Relaxed structures from a DFT study of In on Hf's site near the interface of amorphous HfO2 on amorphous In2O3

They can include metastable forms and reference structures, such as a clean host or a free molecule. Learned potentials proposed many of the starting structures, and made any amorphous part.

A periodic cell (Hf39In53O158, charge +1), relaxed in HSE06:
250
Lattice="11 0 0 0 11 0 0 0 26.2338" pbc="T T T"
O 7.754 3.739 0.048
O 10.846 9.483 0.004
Hf 7.717 8.103 0.218
Hf 5.721 5.373 0.315
O 9.523 7.108 0.258
O 5.798 9.442 0.308
O 0.014 4.551 0.393
In 1.861 5.636 0.452
O 3.985 6.344 0.47
O 1.024 0.818 0.621
In 9.828 0.231 0.704
O 7.702 0.894 0.841
O 2.691 3.641 1.012
O 2.749 9.657 1.129
In 4.221 8.218 1.266
In 5.674 0.326 1.443
In 0.727 2.901 1.445
O 3.74 1.262 1.644
O 6.592 7.041 1.57
O 8.665 9.349 1.64
In 10.779 8.261 1.84
O 9.874 1.993 1.975
O 1.563 7.136 1.992
In 7.885 2.864 2.074
O 5.588 4.569 2.134
In 2.085 0.14 2.468
O 6.076 1.996 2.688
In 4.192 3.063 2.699
O 0.933 4.673 2.919
O 0.252 10.057 3.029
O 8.189 4.688 3.192
O 1.298 1.921 3.333
O 4.324 7.478 3.307
In 7.528 9.3 3.316
O 5.637 10.201 3.288
In 6.311 6.06 3.436
In 10.128 5.341 3.604
In 2.386 6.4 3.707
O 10.059 7.423 3.679
In 10.244 1.533 4.028
O 8.218 2.039 4.133
O 3.479 4.529 4.136
O 7.172 7.656 4.403
O 2.684 10.556 4.521
In 6.322 0.979 4.619
In 1.594 3.581 4.637
O 4.317 2.051 4.67
In 4.259 9.057 4.775
O 10.411 3.482 4.936
O 7.928 10.486 4.947
In 0.797 9.556 4.992
O 2.277 8.017 5.155
In 8.087 3.789 5.291
O 6.297 5.128 5.387
O 1.295 5.59 5.509
In 8.919 7.565 5.545
O 10.73 0.459 5.707
O 9.193 5.553 5.699
In 4.751 3.748 5.831
In 3.219 0.883 6.13
O 5.114 10.735 6.135
O 6.656 2.508 6.219
O 1.84 2.538 6.411
O 10.357 8.87 6.411
O 4.629 7.969 6.594
In 9.025 10.55 6.671
In 10.788 4.813 6.827
In 2.624 6.723 6.858
O 7.599 7.91 7.136
O 4.133 5.245 7.203
In 5.971 6.383 7.191
O 4.21 2.369 7.491
In 0.375 1.597 7.58
O 1.916 10.914 7.622
O 9.88 3.124 7.712
In 5.743 9.41 7.818
In 6.053 1.465 7.908
O 1.525 4.976 8.083
O 7.445 10.832 8.06
O 1.557 7.681 8.332
O 10.159 0.093 8.411
O 9.843 5.956 8.503
In 0.476 9.398 8.538
In 2.979 3.644 8.577
O 7.204 5.215 8.6
In 8.217 7.236 9.031
O 4.764 10.965 8.978
O 5.964 7.752 9.082
O 1.581 2.14 9.401
In 9.116 3.994 9.432
In 0.672 6.172 9.508
In 2.77 0.347 9.586
O 9.673 8.8 9.604
O 6.52 2.341 9.707
In 8.686 10.85 10.007
O 4.079 4.354 10.122
In 6.106 4.38 10.172
O 1.517 9.904 10.366
O 9.486 1.857 10.637
O 10.831 4.508 10.554
O 6.753 10.028 10.825
In 5.628 0.806 10.885
O 7.994 7.342 11.131
In 0.493 2.617 11.211
O 8.012 4.268 11.235
In 5.742 7.979 11.15
O 3.66 1.106 11.333
O 0.674 7.062 11.343
O 3.663 7.38 11.29
O 5.861 5.849 11.71
In 9.832 8.238 11.668
In 2.102 8.585 11.854
In 3.777 5.383 12.003
O 2.042 4.16 12.092
O 9.091 10.219 12.053
In 8.436 2.554 12.386
O 6.858 1.203 12.473
In 0.322 5.348 12.639
In 7.788 5.869 12.642
O 1.021 1.405 12.895
In 3.125 2.279 12.981
O 10.422 3.541 13.039
O 4.662 3.662 13.083
O 5.867 8.698 13.148
O 9.648 6.705 13.22
O 0.272 8.92 13.165
In 7.207 10.271 13.159
O 3.134 9.084 13.571
In 10.369 10.747 13.594
O 9.294 1.489 14.052
O 7.367 3.544 14.057
O 4.133 6.104 14.188
O 3.725 0.972 14.536
O 6.936 6.059 14.508
O 0.867 6.192 14.511
O 2.109 3.38 14.648
Hf 5.615 4.414 14.634
Hf 0.143 2.478 14.696
Hf 4.569 8.159 14.724
O 8.978 9.283 14.755
In 2.258 10.464 14.815
Hf 10.555 7.72 14.899
O 6.918 0.334 15.121
O 0.479 0.436 15.253
Hf 7.923 2.21 15.557
In 2.526 5.689 15.62
O 3.111 3.576 15.681
O 9.688 3.572 15.655
O 1.122 8.714 15.651
O 6.267 8.47 15.778
O 5.831 2.717 16.08
O 3.881 9.815 16.059
Hf 4.908 0.662 16.171
O 9.311 6.499 16.191
Hf 7.225 6.878 16.387
O 3.479 7.342 16.403
O 5.67 5.419 16.535
Hf 8.14 10.091 16.504
O 9.065 0.906 16.629
O 0.734 2.386 16.703
O 10.133 9.721 17.211
Hf 9.379 4.691 17.25
O 7.936 3.268 17.397
O 1.717 5.031 17.432
Hf 2.217 8.564 17.352
Hf 10.959 0.655 17.533
O 6.284 10.747 17.463
O 3.639 1.246 17.614
Hf 2.373 3.028 17.742
O 7.934 8.39 17.706
O 1.642 10.474 17.764
Hf 6.146 4.072 17.882
O 7.611 5.657 18.142
O 0.656 7.483 18.117
O 4.24 3.674 18.363
O 10.531 4.451 18.808
Hf 9.971 8.629 18.903
O 1.378 1.604 19.027
O 8.418 10.347 19.001
O 9.96 1.577 19.127
Hf 6.532 9.703 19.129
O 3.066 8.973 19.221
Hf 2.861 0.139 19.342
Hf 1.161 5.799 19.336
O 5.815 7.86 19.352
O 1.998 3.846 19.664
O 3.155 6.101 19.689
O 4.873 10.715 19.801
O 6.065 4.515 19.93
O 9.01 7.183 19.909
Hf 0.121 2.931 20.2
Hf 7.12 6.397 20.157
O 10.614 9.949 20.242
Hf 4.014 3.887 20.405
Hf 8.807 0.653 20.519
O 3.697 1.826 20.527
Hf 3.996 7.627 20.485
O 7.135 1.88 20.609
O 0.448 7.429 20.601
O 7.019 10.359 21.137
O 0.204 4.909 21.203
Hf 5.429 0.941 21.302
O 8.339 5.149 21.3
O 2.017 10.763 21.269
O 9.497 2.521 21.433
O 5.455 6.582 21.443
Hf 0.862 9.089 21.713
Hf 9.85 6.545 21.833
Hf 7.383 3.522 21.906
O 1.023 2.449 22.039
O 5.269 2.993 22.039
O 3.087 4.686 21.998
O 7.749 7.61 21.992
O 2.781 8.071 22.012
O 9.269 0.122 22.414
O 10.008 8.526 22.612
O 4.378 0.181 22.786
Hf 2.401 1.075 22.892
Hf 7.975 9.567 22.929
Hf 1.249 4.455 23.027
O 0.668 6.495 23.166
O 6.42 4.783 23.256
Hf 6.402 6.82 23.334
Hf 10.169 1.788 23.364
O 8.085 2.696 23.556
Hf 4.381 4.384 23.595
O 6.054 8.829 23.581
O 1.157 9.053 23.802
O 6.947 0.14 23.942
O 0.765 0.602 23.886
O 2.945 2.816 23.854
O 9.264 6.256 23.892
O 4.479 6.431 23.851
O 10.67 3.674 24.01
Hf 2.599 7.319 23.978
O 2.447 5.227 24.516
Hf 10.465 7.866 24.648
Hf 5.036 10.321 24.565
O 8.572 8.924 24.776
O 3.109 0.405 24.882
O 3.514 8.898 24.936
O 9.382 1.222 25.155
Hf 7.399 1.719 25.192
O 6.86 6.586 25.344
In 9.39 4.791 25.392
O 4.95 3.854 25.479
O 1.274 7.381 25.593
Hf 1.754 10.066 25.576
O 5.426 1.141 25.675
In 3.526 2.227 25.899

A periodic cell (Hf39In53O158, net moment 1 μB), relaxed in HSE06:
250
Lattice="11 0 0 0 11 0 0 0 26.2338" pbc="T T T"
O 10.844 9.514 0.013
Hf 7.692 8.13 0.231
Hf 5.625 5.45 0.313
O 9.5 7.194 0.312
O 5.75 9.465 0.315
O 10.936 4.555 0.398
In 1.791 5.64 0.478
O 3.906 6.393 0.492
O 0.993 0.856 0.582
In 9.77 0.233 0.664
O 7.668 0.903 0.763
O 2.657 3.662 0.984
O 2.704 9.701 1.11
In 4.171 8.269 1.287
In 5.664 0.348 1.416
In 0.694 2.9 1.41
O 3.726 1.29 1.615
O 6.532 7.082 1.577
O 8.62 9.401 1.65
O 9.844 1.977 1.946
In 10.753 8.3 1.851
In 7.872 2.867 2.037
O 1.532 7.172 2.004
O 5.561 4.596 2.109
In 2.062 0.164 2.451
O 6.065 2.015 2.658
In 4.179 3.079 2.68
O 0.924 4.693 2.88
O 0.227 10.091 3.04
O 8.171 4.693 3.155
O 1.275 1.938 3.298
O 4.288 7.515 3.311
In 7.492 9.312 3.327
O 5.613 10.231 3.278
In 6.321 6.057 3.425
In 10.111 5.348 3.564
In 2.37 6.426 3.706
O 10.026 7.428 3.666
In 10.224 1.52 3.999
O 8.2 2.043 4.103
O 3.465 4.54 4.114
O 7.155 7.658 4.402
O 2.667 10.578 4.504
In 6.303 0.992 4.603
O 4.309 2.063 4.647
In 1.576 3.593 4.605
In 4.24 9.079 4.785
O 10.397 3.484 4.884
O 7.905 10.502 4.948
In 0.789 9.583 5.002
O 2.261 8.04 5.165
In 8.086 3.782 5.276
O 6.297 5.124 5.369
O 1.282 5.6 5.479
In 8.913 7.561 5.538
O 10.704 0.465 5.692
O 9.187 5.548 5.662
In 4.741 3.757 5.814
In 3.207 0.895 6.123
O 5.094 10.744 6.127
O 6.647 2.506 6.204
O 1.817 2.535 6.369
O 10.341 8.874 6.395
O 4.623 7.979 6.592
In 9.005 10.542 6.672
In 10.782 4.821 6.805
In 2.62 6.728 6.849
O 7.599 7.905 7.127
O 4.134 5.258 7.175
In 5.969 6.386 7.191
O 4.195 2.382 7.468
In 0.36 1.591 7.551
O 1.904 10.912 7.604
O 9.865 3.125 7.663
In 5.729 9.407 7.833
In 6.037 1.462 7.893
O 1.536 4.983 8.043
O 7.423 10.824 8.052
O 1.547 7.687 8.311
O 10.149 0.086 8.394
O 9.847 5.972 8.455
In 0.469 9.4 8.546
In 2.977 3.65 8.582
O 7.217 5.199 8.576
In 8.219 7.23 9.024
O 4.74 10.969 8.961
O 5.964 7.735 9.073
O 1.575 2.133 9.354
In 9.104 3.98 9.402
In 0.671 6.17 9.48
In 2.756 0.344 9.594
O 9.664 8.804 9.602
O 6.5 2.331 9.688
In 8.668 10.828 10.023
O 4.103 4.383 10.081
In 6.123 4.372 10.164
O 1.528 9.884 10.361
O 10.838 4.486 10.466
O 9.461 1.819 10.582
O 6.719 10.007 10.798
In 5.597 0.8 10.876
O 8.005 7.316 11.117
In 0.488 2.575 11.151
O 8.019 4.247 11.219
In 5.754 7.978 11.162
O 3.639 1.148 11.327
O 0.668 7.059 11.313
O 3.675 7.379 11.263
O 5.878 5.85 11.679
In 9.834 8.215 11.673
In 2.117 8.565 11.87
O 2.052 4.179 11.981
In 3.804 5.38 11.991
O 9.076 10.172 12.078
O 6.855 1.174 12.425
In 8.435 2.515 12.367
In 0.319 5.303 12.578
In 7.78 5.846 12.646
O 1.053 1.333 12.833
O 10.44 3.447 12.863
In 3.099 2.329 13.025
O 4.652 3.671 13.084
O 9.656 6.674 13.204
O 5.919 8.659 13.185
O 0.305 8.912 13.156
In 7.2 10.279 13.178
O 3.183 9.038 13.577
In 10.375 10.692 13.649
O 9.304 1.411 14.001
O 7.297 3.435 14.019
O 4.22 6.095 14.155
O 0.919 6.221 14.385
O 7.014 5.946 14.54
O 3.757 0.99 14.557
Hf 0.243 2.445 14.556
O 1.951 3.499 14.555
Hf 5.607 4.373 14.695
Hf 4.63 8.092 14.787
O 9.073 9.242 14.826
In 2.332 10.424 14.816
Hf 10.611 7.692 14.891
O 6.955 0.273 15.114
O 0.589 0.475 15.287
O 9.736 3.577 15.279
In 2.534 5.558 15.465
Hf 8.04 2.288 15.562
O 1.133 8.719 15.684
O 3.619 3.78 15.943
O 6.31 8.274 15.865
O 3.933 9.772 16.07
Hf 4.99 0.667 16.158
O 9.538 6.373 16.223
O 6.037 2.607 16.257
O 3.403 7.248 16.356
Hf 7.384 6.733 16.452
Hf 8.183 10.092 16.546
O 9.095 0.934 16.638
O 5.77 5.315 16.562
O 0.556 2.606 16.739
Hf 10.189 4.523 16.936
O 8.246 3.605 17.239
O 1.351 5.023 17.248
O 10.188 9.802 17.274
Hf 2.258 8.528 17.373
O 6.264 10.657 17.428
Hf 0.029 0.676 17.489
O 3.665 1.276 17.585
Hf 2.494 3.088 17.67
O 8.122 8.323 17.657
O 1.682 10.465 17.793
Hf 6.354 4.057 17.955
O 0.651 7.527 18.165
O 7.349 5.822 18.326
O 4.361 3.643 18.455
O 1.471 1.664 18.939
O 10.493 4.438 18.919
Hf 9.944 8.613 18.895
O 8.357 10.381 18.93
O 10.051 1.514 19.127
O 3.196 9.061 19.193
Hf 6.481 9.738 19.161
Hf 2.924 0.171 19.344
Hf 1.1 5.835 19.375
O 5.817 7.917 19.445
O 3.045 6.288 19.518
O 2.077 3.911 19.568
O 4.952 10.846 19.871
O 8.975 7.234 19.998
Hf 0.171 2.932 20.146
O 6.152 4.385 20.103
Hf 7.096 6.402 20.232
O 10.471 9.936 20.319
Hf 8.887 0.588 20.494
Hf 4.091 3.715 20.456
Hf 3.963 7.65 20.484
O 7.182 1.811 20.643
O 0.419 7.457 20.631
O 3.657 1.765 20.747
O 7.079 10.268 21.141
O 0.265 4.931 21.212
O 1.929 10.76 21.196
O 9.544 2.489 21.399
O 8.386 5.157 21.351
Hf 5.582 0.828 21.55
O 5.399 6.61 21.483
Hf 0.814 9.116 21.745
Hf 7.411 3.513 21.86
O 3.162 4.697 21.947
Hf 9.85 6.55 21.863
O 1.062 2.477 21.993
O 2.742 8.085 22.02
O 7.737 7.616 22.087
O 5.338 2.869 22.179
O 9.265 0.121 22.439
O 9.977 8.527 22.668
O 4.229 10.963 22.743
Hf 2.435 1.086 22.802
Hf 7.984 9.555 22.928
Hf 1.294 4.447 22.997
O 6.409 4.809 23.22
O 0.674 6.494 23.168
Hf 10.191 1.784 23.316
Hf 6.363 6.834 23.367
O 6.747 0.343 23.601
O 8.179 2.814 23.574
Hf 4.395 4.392 23.596
O 6.09 8.862 23.678
O 0.788 0.595 23.815
O 2.958 2.827 23.813
O 1.122 9.049 23.83
O 9.279 6.259 23.949
O 4.462 6.447 23.922
O 10.75 3.643 24.007
Hf 2.558 7.32 23.988
O 2.452 5.223 24.503
Hf 4.973 10.33 24.558
Hf 10.438 7.876 24.697
O 8.548 9.012 24.825
O 3.099 0.459 24.871
O 3.463 8.928 24.942
O 9.329 1.156 25.074
Hf 7.384 1.763 25.119
In 9.372 4.681 25.294
O 6.856 6.585 25.367
O 4.948 3.874 25.49
Hf 1.723 10.136 25.54
O 5.431 1.132 25.632
O 1.23 7.346 25.601
In 3.514 2.259 25.875
O 7.769 3.653 26.23

A periodic cell (Hf39In53O158, net moment 1 μB), relaxed in HSE06:
250
Lattice="11 0 0 0 11 0 0 0 26.2338" pbc="T T T"
O 10.887 9.494 0.024
Hf 7.73 8.118 0.247
Hf 5.552 5.525 0.344
O 9.533 7.172 0.308
O 5.805 9.465 0.288
O 0.002 4.536 0.392
O 3.857 6.472 0.53
In 9.844 0.228 0.648
O 1.053 0.853 0.574
In 1.787 5.677 0.601
O 7.748 0.842 0.744
O 2.72 3.672 0.994
O 2.754 9.711 1.108
In 5.736 0.355 1.395
In 0.764 2.899 1.419
In 4.251 8.318 1.39
O 3.791 1.29 1.604
O 6.486 7.15 1.627
O 8.645 9.328 1.706
O 9.903 1.963 1.922
In 10.723 8.323 1.913
In 7.948 2.866 2.036
O 5.574 4.628 2.115
O 1.495 7.227 2.078
In 2.11 0.167 2.454
O 6.122 2.034 2.625
In 4.205 3.088 2.695
O 0.999 4.742 2.888
O 8.303 4.748 2.931
O 0.218 10.158 3.06
O 1.353 1.959 3.294
O 5.633 10.234 3.253
In 6.591 5.916 3.427
O 4.186 7.611 3.372
In 7.464 9.237 3.364
In 10.159 5.331 3.615
In 2.353 6.473 3.791
O 10.075 7.437 3.761
In 10.278 1.487 3.953
O 8.244 2.07 4.122
O 3.489 4.534 4.159
O 7.207 7.577 4.452
O 2.65 10.595 4.52
In 6.331 0.999 4.574
O 4.355 2.042 4.65
In 1.586 3.623 4.648
O 10.447 3.449 4.807
In 4.19 9.093 4.856
In 0.766 9.6 5.028
O 7.874 10.488 4.952
O 2.212 8.069 5.289
O 6.416 5.023 5.401
In 8.291 3.585 5.584
O 1.284 5.601 5.554
In 8.968 7.514 5.637
O 10.684 0.475 5.69
O 9.214 5.487 5.654
In 4.786 3.757 5.808
In 3.187 0.903 6.14
O 6.673 2.401 6.245
O 5.052 10.721 6.177
O 1.804 2.547 6.414
O 10.339 8.913 6.455
O 4.609 7.958 6.624
In 8.969 10.553 6.672
In 10.759 4.944 6.977
In 2.603 6.754 6.981
In 6 6.376 7.132
O 4.166 5.25 7.202
O 7.583 7.862 7.158
O 9.624 3.132 7.449
In 0.317 1.59 7.528
O 4.191 2.39 7.455
O 1.867 10.927 7.637
In 5.968 1.394 7.894
In 5.671 9.376 7.882
O 1.546 5.021 8.119
O 7.37 10.779 8.065
O 10.051 6.426 8.285
O 10.097 0.124 8.388
O 1.644 7.703 8.54
In 2.948 3.631 8.552
O 7.259 5.157 8.598
In 0.377 9.317 8.584
O 4.67 10.994 9.022
In 8.258 7.178 9.053
O 5.924 7.695 9.084
O 1.486 2.187 9.358
In 8.69 3.52 9.361
In 2.639 0.38 9.636
O 6.587 2.389 9.618
In 0.669 6.072 9.678
O 9.55 8.88 9.658
O 10.424 4.381 10.032
In 8.584 10.813 9.989
O 4.029 4.254 10.151
In 6.017 4.485 10.164
O 1.353 9.984 10.442
O 9.291 1.814 10.624
O 6.648 10.031 10.814
In 5.553 0.836 10.891
In 0.341 2.884 11.088
O 7.911 7.321 11.139
In 5.653 8.036 11.139
O 7.795 4.252 11.315
O 3.552 7.476 11.282
O 3.584 1.183 11.357
O 0.43 7.165 11.403
O 1.67 4.762 11.497
O 5.724 5.938 11.671
In 9.668 8.278 11.761
In 1.951 8.601 11.877
In 3.654 5.45 11.957
O 9.01 10.28 12.053
In 8.262 2.586 12.445
O 6.734 1.177 12.504
O 0.935 1.559 12.689
In 7.628 5.884 12.69
O 10.226 3.678 12.874
In 0.222 5.498 12.879
In 3.03 2.295 13.077
O 4.473 3.732 13.075
O 5.77 8.726 13.161
In 7.178 10.253 13.217
In 10.516 0.004 13.257
O 9.465 6.773 13.341
O 0.141 9.038 13.267
O 2.996 9.088 13.605
O 9.279 1.548 14
O 1.646 3.806 14.126
O 4.041 6.115 14.112
O 7.182 3.449 14.196
O 3.708 1.036 14.594
Hf 0.121 2.641 14.583
O 6.757 6 14.554
O 0.753 6.474 14.623
Hf 4.469 8.091 14.688
O 8.642 9.196 14.675
Hf 5.37 4.351 14.789
In 2.274 10.516 14.862
Hf 10.316 7.911 15.025
O 0.515 0.537 15.104
O 6.933 0.342 15.152
In 2.397 5.5 15.467
Hf 7.956 2.21 15.618
O 9.701 3.616 15.663
O 1.062 8.832 15.768
O 3.653 3.834 15.938
O 6.071 8.366 15.858
O 3.802 9.792 16.115
Hf 4.956 0.644 16.212
O 9.226 6.491 16.226
O 5.937 2.568 16.31
O 3.276 7.279 16.275
Hf 7.133 6.832 16.414
Hf 8.121 10.083 16.462
O 9.195 0.812 16.581
O 0.936 2.449 16.577
O 5.716 5.356 16.694
O 10.127 9.269 16.815
Hf 9.408 4.726 17.299
Hf 0.136 0.815 17.413
O 1.708 5.039 17.424
O 8.06 3.229 17.48
Hf 2.338 8.533 17.458
O 6.293 10.695 17.46
O 3.701 1.163 17.648
Hf 2.6 3.186 17.616
O 7.876 8.376 17.699
O 1.532 10.418 17.855
Hf 6.253 3.983 17.989
O 7.661 5.618 18.233
O 0.709 7.511 18.168
O 4.421 3.446 18.57
O 10.593 4.442 18.824
Hf 9.968 8.593 18.816
O 8.551 10.348 18.792
O 1.529 1.687 18.944
O 10.116 1.549 19.047
Hf 6.623 9.66 19.106
O 3.226 9.069 19.213
Hf 2.966 0.181 19.375
Hf 1.24 5.806 19.351
O 5.882 7.838 19.386
O 3.16 6.33 19.555
O 2.166 3.897 19.658
O 9.06 7.204 19.897
O 5.024 10.717 19.908
Hf 0.272 2.925 20.142
O 6.17 4.442 20.085
Hf 7.17 6.376 20.221
O 10.535 9.877 20.25
Hf 8.991 0.563 20.434
Hf 4.125 3.638 20.534
Hf 4.062 7.678 20.535
O 7.255 1.767 20.616
O 0.499 7.406 20.658
O 3.697 1.675 20.796
O 7.249 10.211 21.043
O 0.314 4.886 21.195
O 1.956 10.729 21.218
O 8.462 5.112 21.289
O 9.634 2.435 21.352
Hf 5.679 0.743 21.546
O 5.504 6.639 21.508
Hf 0.869 9.074 21.745
Hf 7.474 3.469 21.836
Hf 9.933 6.509 21.849
O 1.133 2.445 21.999
O 3.24 4.7 21.982
O 7.83 7.551 22.02
O 5.413 2.819 22.145
O 2.8 8.051 22.055
O 9.367 0.079 22.381
O 10.033 8.491 22.658
O 4.293 10.912 22.737
Hf 2.517 1.048 22.815
Hf 8.073 9.524 22.891
Hf 1.355 4.423 23.01
O 6.478 4.769 23.191
O 0.691 6.438 23.194
Hf 10.269 1.745 23.288
Hf 6.492 6.79 23.392
O 6.814 0.288 23.511
O 8.246 2.742 23.512
Hf 4.461 4.386 23.63
O 6.168 8.82 23.626
O 0.863 0.564 23.829
O 3.038 2.803 23.818
O 1.16 9.003 23.843
O 9.274 6.233 23.929
O 10.798 3.61 23.996
O 4.577 6.425 23.983
Hf 2.623 7.288 24.027
O 2.53 5.205 24.492
Hf 5.042 10.284 24.548
Hf 10.482 7.843 24.709
O 8.579 8.967 24.807
O 3.175 0.437 24.876
O 3.516 8.916 24.925
O 9.397 1.078 25.022
Hf 7.474 1.728 25.103
In 9.439 4.665 25.297
O 6.899 6.546 25.422
O 5.002 3.893 25.53
Hf 1.776 10.125 25.538
O 5.519 1.113 25.584
O 1.267 7.306 25.61
In 3.581 2.248 25.884
O 7.903 3.531 26.174

A periodic cell (Hf39In53O158, charge -1), relaxed in HSE06:
250
Lattice="11 0 0 0 11 0 0 0 26.2338" pbc="T T T"
O 10.878 9.495 0.025
Hf 7.724 8.113 0.238
Hf 5.562 5.513 0.343
O 9.525 7.168 0.302
O 5.791 9.461 0.299
O 10.994 4.536 0.395
O 3.865 6.458 0.532
In 9.835 0.228 0.644
O 1.043 0.855 0.578
In 1.79 5.67 0.568
O 7.738 0.843 0.746
O 2.713 3.667 0.997
O 2.739 9.706 1.105
In 5.728 0.352 1.402
In 0.755 2.901 1.426
In 4.232 8.311 1.376
O 3.782 1.286 1.613
O 6.5 7.133 1.624
O 8.641 9.327 1.698
O 9.894 1.96 1.925
In 10.726 8.314 1.902
In 7.939 2.863 2.038
O 5.578 4.618 2.118
O 1.496 7.21 2.065
In 2.1 0.164 2.452
O 6.117 2.028 2.631
In 4.202 3.086 2.698
O 0.997 4.732 2.893
O 8.304 4.743 2.934
O 0.22 10.144 3.062
O 1.345 1.954 3.298
O 5.635 10.233 3.262
In 6.595 5.913 3.427
O 4.186 7.612 3.362
In 7.468 9.236 3.36
In 10.16 5.324 3.619
O 10.071 7.428 3.748
In 2.354 6.466 3.782
In 10.27 1.483 3.955
O 8.237 2.07 4.126
O 3.486 4.536 4.159
O 7.208 7.578 4.449
O 2.655 10.594 4.518
In 6.331 0.995 4.584
O 4.354 2.049 4.653
In 1.582 3.619 4.653
O 10.441 3.442 4.804
In 4.199 9.093 4.851
O 7.888 10.486 4.944
In 0.778 9.601 5.032
O 2.221 8.062 5.281
O 6.423 5.026 5.402
In 8.295 3.585 5.592
O 1.279 5.598 5.554
In 8.974 7.513 5.628
O 10.687 0.472 5.689
O 9.224 5.486 5.661
In 4.79 3.763 5.811
In 3.192 0.903 6.143
O 6.671 2.407 6.248
O 5.06 10.73 6.169
O 1.804 2.543 6.412
O 10.348 8.906 6.447
O 4.625 7.971 6.621
In 8.977 10.543 6.672
In 10.765 4.945 6.996
In 2.609 6.749 6.977
In 6.011 6.384 7.142
O 4.176 5.26 7.196
O 7.604 7.862 7.157
O 9.625 3.13 7.444
In 0.322 1.587 7.533
O 4.193 2.398 7.456
O 1.874 10.928 7.628
In 5.973 1.403 7.903
In 5.68 9.383 7.893
O 7.375 10.786 8.05
O 1.564 5.019 8.118
O 10.073 6.424 8.303
O 10.105 0.117 8.386
O 1.655 7.696 8.532
In 2.956 3.627 8.571
O 7.269 5.155 8.597
In 0.388 9.307 8.592
O 4.671 0.001 9.01
In 8.279 7.179 9.056
O 5.938 7.688 9.075
O 1.492 2.184 9.359
In 8.698 3.518 9.366
In 2.647 0.384 9.636
O 6.584 2.395 9.627
In 0.698 6.058 9.7
O 9.566 8.88 9.659
O 10.454 4.355 10.004
In 8.591 10.809 9.993
O 4.043 4.27 10.153
In 6.032 4.494 10.179
O 1.384 9.97 10.423
O 9.286 1.814 10.618
O 6.652 10.033 10.766
In 5.557 0.829 10.9
In 0.341 2.874 11.11
O 7.932 7.32 11.133
In 5.675 8.029 11.136
O 3.573 7.46 11.227
O 7.818 4.265 11.314
O 3.591 1.197 11.353
O 0.458 7.172 11.407
O 1.671 4.772 11.507
O 5.745 5.935 11.687
In 9.695 8.275 11.78
In 1.996 8.6 11.867
In 3.664 5.456 11.969
O 9.024 10.272 12.043
In 8.266 2.596 12.45
O 6.758 1.162 12.496
O 0.917 1.543 12.699
In 7.657 5.906 12.707
O 10.228 3.683 12.871
In 0.222 5.508 12.911
In 3.016 2.293 13.094
O 4.471 3.728 13.079
O 5.85 8.701 13.145
In 7.214 10.254 13.245
O 0.21 9.049 13.26
In 10.471 10.977 13.333
O 9.492 6.803 13.352
O 3.128 9.105 13.531
O 9.267 1.561 14.009
O 1.655 3.787 14.127
O 4.044 6.137 14.097
O 7.178 3.454 14.186
O 3.664 1.023 14.601
Hf 0.126 2.637 14.592
O 6.759 6.007 14.561
O 0.739 6.422 14.679
Hf 4.531 8.12 14.708
O 8.781 9.324 14.658
Hf 5.379 4.355 14.787
In 2.264 10.443 14.823
O 0.516 0.538 15.122
Hf 10.466 8.013 15.096
O 6.912 0.352 15.152
In 2.44 5.533 15.484
Hf 7.948 2.211 15.626
O 9.695 3.632 15.652
O 1.216 8.821 15.695
O 6.227 8.435 15.789
O 3.655 3.837 15.936
O 3.881 9.782 16.062
Hf 4.943 0.637 16.197
O 5.934 2.582 16.305
O 9.236 6.533 16.259
O 3.436 7.25 16.334
Hf 7.165 6.836 16.427
Hf 8.102 10.063 16.476
O 9.157 0.824 16.592
O 0.907 2.445 16.592
O 5.733 5.362 16.691
O 10.053 9.344 16.9
Hf 9.415 4.74 17.285
Hf 0.113 0.77 17.395
O 1.724 5.042 17.426
Hf 2.295 8.51 17.356
O 8.059 3.247 17.476
O 6.267 10.703 17.473
O 3.69 1.159 17.641
Hf 2.587 3.168 17.604
O 7.834 8.367 17.759
O 1.542 10.418 17.853
Hf 6.246 3.986 17.984
O 0.68 7.489 18.132
O 7.659 5.617 18.244
O 4.409 3.448 18.564
O 10.59 4.437 18.816
Hf 9.935 8.601 18.808
O 8.497 10.361 18.828
O 1.51 1.67 18.942
O 10.101 1.531 19.048
Hf 6.589 9.662 19.113
O 3.18 9.037 19.186
Hf 2.933 0.152 19.347
Hf 1.23 5.803 19.337
O 5.85 7.832 19.39
O 3.16 6.261 19.605
O 2.142 3.876 19.654
O 9.053 7.187 19.914
O 4.979 10.703 19.915
Hf 0.255 2.912 20.125
O 6.154 4.446 20.086
Hf 7.154 6.381 20.212
O 10.516 9.879 20.249
Hf 8.966 0.567 20.435
Hf 4.096 3.652 20.521
Hf 4.031 7.678 20.507
O 7.227 1.772 20.621
O 0.498 7.405 20.644
O 3.685 1.682 20.792
O 7.2 10.218 21.066
O 0.293 4.885 21.195
O 1.943 10.73 21.219
O 8.435 5.117 21.304
O 9.614 2.44 21.35
Hf 5.638 0.753 21.527
O 5.484 6.642 21.509
Hf 0.854 9.073 21.727
Hf 7.446 3.474 21.838
Hf 9.92 6.508 21.833
O 1.11 2.444 22
O 3.211 4.691 21.995
O 7.808 7.563 22.024
O 2.79 8.058 22.05
O 5.387 2.832 22.15
O 9.345 0.081 22.385
O 10.02 8.489 22.649
O 4.281 10.921 22.746
Hf 2.498 1.05 22.807
Hf 8.052 9.527 22.891
Hf 1.334 4.425 23.005
O 6.46 4.768 23.206
O 0.688 6.445 23.185
Hf 10.254 1.749 23.281
Hf 6.46 6.793 23.374
O 6.803 0.288 23.542
O 8.227 2.743 23.513
Hf 4.443 4.378 23.629
O 6.155 8.82 23.647
O 0.848 0.569 23.831
O 3.021 2.798 23.826
O 1.147 9.009 23.832
O 9.277 6.233 23.927
O 10.78 3.611 23.998
O 4.55 6.421 23.976
Hf 2.609 7.291 24.01
O 2.502 5.204 24.504
Hf 5.031 10.291 24.552
Hf 10.471 7.843 24.694
O 8.578 8.972 24.807
O 3.162 0.433 24.881
O 3.503 8.913 24.924
O 9.386 1.089 25.026
Hf 7.46 1.725 25.101
In 9.427 4.668 25.299
O 6.886 6.55 25.411
O 4.987 3.889 25.531
Hf 1.764 10.118 25.53
O 5.503 1.116 25.599
O 1.259 7.319 25.604
In 3.566 2.242 25.886
O 7.885 3.542 26.179
